{"compound": "PbSnSSe", "space_group": "Pmm2", "method": "DFT (PBEsol)", "formation energy from the elements [eV atom⁻¹]": -0.48}